- trigonal CsSrPuCl6 (P-31c, #163): r²SCAN+U magnitude of e²qQ/h at the Sr site 13.5 MHz, highest zero-field quadrupole resonance frequency of the Sr nuclei 2.23 MHz, electric field gradient (EFG) V_zz at chlorine nuclei 3.26 ×10²¹ V/m², EFG asymmetry (Cl) 0.76, magnitude of e²qQ/h at the Cl site 6.44 MHz, highest zero-field quadrupole resonance frequency of the Cl nuclei 3.51 MHz
- tetragonal Cu2SnSiAs4 (I-4, #82): DFT (r2SCAN) magnitude of e²qQ/h at the As site 83.8 MHz, highest zero-field quadrupole resonance frequency of the As nuclei 47.3 MHz
- rhombohedral Li4NCl (R-3m, #166): DFT (r2SCAN) magnitude of e²qQ/h at the Cl site 1.83 MHz, highest zero-field quadrupole resonance frequency of the Cl nuclei 0.913 MHz
- monoclinic C16H10Cl2N2O4 (P2_1/c, #14): r²SCAN+rVV10 magnitude of e²qQ/h at the Cl site 67.6 MHz, highest zero-field quadrupole resonance frequency of the Cl nuclei 33.8 MHz
- rhombohedral BaSrPdSi (R3m, #160): r²SCAN+rVV10 magnitude of e²qQ/h at the Sr site 0.680 MHz, highest zero-field quadrupole resonance frequency of the Sr nuclei 0.113 MHz, electric field gradient (EFG) V_zz at palladium nuclei 11.3 ×10²¹ V/m², EFG asymmetry (Pd) 0.00, magnitude of e²qQ/h at the Pd site 180 MHz, highest zero-field quadrupole resonance frequency of the Pd nuclei 54.0 MHz
- tetragonal HfTiCo2Ir2Zn2 (P-4m2, #115): DFT (r2SCAN) magnitude of e²qQ/h at the Ti site 1.84 MHz, highest zero-field quadrupole resonance frequency of the Ti nuclei 0.360 MHz, electric field gradient (EFG) V_zz at cobalt nuclei 0.61 ×10²¹ V/m², EFG asymmetry (Co) 0.55, magnitude of e²qQ/h at the Co site 6.15 MHz, highest zero-field quadrupole resonance frequency of the Co nuclei 1.28 MHz
- tetragonal V3Cr2Ga (P4/mmm, #123): DFT (r2SCAN) magnitude of e²qQ/h at the Ga site 18.0 MHz, highest zero-field quadrupole resonance frequency of the Ga nuclei 9.00 MHz
- orthorhombic MgPt8In2 (Immm, #71): DFT (r2SCAN) magnitude of e²qQ/h at the In site 182 MHz, highest zero-field quadrupole resonance frequency of the In nuclei 30.0 MHz
- orthorhombic NaU2O2Br6 (Immm, #71): r²SCAN+rVV10 magnitude of e²qQ/h at the O site 1.13 MHz, highest zero-field quadrupole resonance frequency of the O nuclei 0.340 MHz
- monoclinic Ba2MgB2S6 (C2/m, #12): DFT (r2SCAN) magnitude of e²qQ/h at the Mg site 9.73 MHz, highest zero-field quadrupole resonance frequency of the Mg nuclei 2.88 MHz, electric field gradient (EFG) V_zz at boron nuclei 2.46 ×10²¹ V/m², EFG asymmetry (B) 0.00, magnitude of e²qQ/h at the B site 2.41 MHz, highest zero-field quadrupole resonance frequency of the B nuclei 1.20 MHz
- hexagonal Hf6MnIn2 (P-62m, #189): DFT (r2SCAN) magnitude of e²qQ/h at the In site 321 MHz, highest zero-field quadrupole resonance frequency of the In nuclei 53.6 MHz
- rhombohedral ordered In0.5Al0.5Sb (R3m, #160): r²SCAN+rVV10 magnitude of e²qQ/h at the Al site 0.742 MHz, highest zero-field quadrupole resonance frequency of the Al nuclei 0.223 MHz